{"formula": "CsTmZnTe3", "sg": "Cmcm", "case": "Tm on the Cs site", "xc": "HSE06", "remark": "further charges may be stable; 4f levels left out", "E(+2/+1) - E_VBM [eV]": 1.31, "E_CBM - E(+2/+1) [eV]": 0.78, "E(+1/0) - E_VBM [eV]": 1.70, "E_CBM - E(+1/0) [eV]": 0.39}
{"formula": "Mg5(BO3)3F", "sg": "Pnma", "case": "O monovacancy, Wyckoff position 8d at (0.01, 0.14, 0.81)", "xc": "r²SCAN with HSE06 band edges", "remark": "further charges may be stable", "zero-phonon energy for electron capture at a centre of charge +1 [eV]": 3.77, "reorganization energy for electron capture by the q = +1 defect [eV]": 2.53, "mean phonon energy ħω for electron capture at q = +1 [meV]": 56, "lower limit on the Huang–Rhys factor for electron capture by a center of charge +1": 44.9, "classical electron capture barrier ΔE_b (initial charge +1) [eV]": 0.15, "PL peak position for radiative electron capture by the +1 charge state [eV]": 1.24}
{"formula": "gallium mononitride", "case": "complex of a C atom occupying a N lattice site and a Zn atom occupying a Ga lattice site", "xc": "HSE06", "remark": "shallow levels aren't counted", "highest stable charge state [e]": 4, "min. stable charge state [e]": -2}
{"formula": "antiperovskite Ti3InC(110) surface", "case": "terminated by half a layer of Ti, with TiInC beneath", "xc": "r2SCAN", "E_surf [J/m^2]": 2.49}
{"formula": "rutile germanium(IV) oxide", "sg": "P42/mnm", "case": "Ge monovacancy", "xc": "HSE06", "remark": "v_Ge(0) can rearrange into a lower defect; the host may rearrange around v_Ge(0); the host may rearrange around v_Ge(-1); v_Ge can rearrange into a lower defect", "E(0/-1) - E_VBM [eV]": 1.70, "E_CBM - E(0/-1) [eV]": 2.04}
{"formula": "ScRhF6", "sg": "R-3", "case": "Rh self-interstitial", "xc": "r²SCAN with HSE06 band edges", "E(0/-1) - E_VBM [eV]": 3.79, "E_CBM - E(0/-1) [eV]": 0.53}
{"formula": "gallium monoarsenide", "case": "complex of a Te atom occupying an As lattice site and an As monovacancy", "xc": "HSE06", "remark": "the host may rearrange around Te_As–v_As(0); Te_As–v_As can rearrange into a lower defect; v_As can rearrange into a lower defect", "association energy (> 0 is attractive) for Fermi level in the middle of the gap [eV]": 0.43, "association energy (> 0 is attractive) for Fermi level at the conduction band minimum [eV]": 0.63, "association energy (> 0 is attractive) for neutral defects [eV]": 1.37}
{"formula": "LiTbSe2", "sg": "R-3m", "case": "Zr on Tb's site", "xc": "r²SCAN with HSE06 band edges", "remark": "further charges may be stable", "emission FWHM at 300 K for hole capture in charge state 0 [eV]": 0.33}
{"formula": "Na3Y(CO3)3(010) surface", "sg": "Ama2", "case": "terminated by 2 O, with 2 O and 2 O beneath, from the bulk band edges", "xc": "r2SCAN", "EA [eV]": 1.56}
{"formula": "iron(III) selenite", "sg": "P63/m", "case": "O_Se + Se_O antisite pair, charge: 0", "xc": "r²SCAN+U", "remark": "ends as another defect, in which an exchanged atom lies far from the site that it was given", "formation energy of a close antisite pair [eV]": 3.66}
{"formula": "rhombohedral barium carbodiimide(10-10) surface", "case": "N-terminated, with Ba beneath, from the bulk band edges", "xc": "r2SCAN", "EA [eV]": 1.68}
{"formula": "Co2ZnGa", "sg": "I4/mmm", "case": "(101) surface, ending in half a plane of Co over Ga", "xc": "r2SCAN", "work function φ [eV]": 4.53}
{"formula": "4H-carborundum", "sg": "P63mc", "case": "complex of an Al atom occupying a Si lattice site and a Si monovacancy", "xc": "HSE06", "remark": "Al_Si–v_Si(+1) can rearrange into a lower defect; Al_Si–v_Si(0) can rearrange into a lower defect; Al_Si–v_Si can rearrange into a lower defect; at or just beyond a band edge in HSE06", "E(+1/0) - E_VBM [eV]": -0.03, "E_CBM - E(+1/0) [eV]": 3.17}
{"formula": "Ag2PdSnF8(010) surface", "sg": "P-1", "case": "Ag-terminated, with F beneath, from the bulk band edges", "xc": "HSE06", "E_vac − E_VBM [eV]": 7.62}
{"formula": "Na3NpI7", "sg": "Cm", "xc": "r²SCAN+rVV10", "nearest-neighbour Na–I distance [Å]": 2.96, "nearest-neighbour Np–I distance [Å]": 3.00}
{"formula": "Ba3Fe3NbSi2O14", "sg": "P321", "case": "neutral Ba monovacancy, μ_Ba at the Ba-rich limit", "xc": "r²SCAN+U", "defect formation energy [eV]": 10.15}